At the r2SCAN level, an In atom (neighbours O at 2.06, 2.18, 2.20, 2.21, 2.27 and 2.32 Å; nearest metal Ga at 3.08 Å; 6.27 Å from the defect) at an O vacancy holding one H (charge 0; as H on metal; the missing O was bonded to 3 In and 1 Zn; nearest metals Zn at 1.8 Å, In at 2.2 Å, In at 2.4 Å, In at 2.4 Å and Ga at 3.7 Å) in non-crystalline InGaZnO4 (remark: not checked against measurements; a learned potential made the glass; it may ionize in a larger cell; this method's Ga and In couplings were 30 to 70% too small in two measured radicals; the isotropic part lacks core polarization; this form is never the stable one in HSE06) shows a ¹¹⁵In isotropic hyperfine coupling constant of 132 MHz, a ¹¹⁵In A-tensor principal value (smallest by absolute value) of 128 MHz, an intermediate-magnitude principal value of the ¹¹⁵In hyperfine tensor of 129 MHz and a strongest principal hyperfine coupling to the indium-115 nucleus of 138 MHz.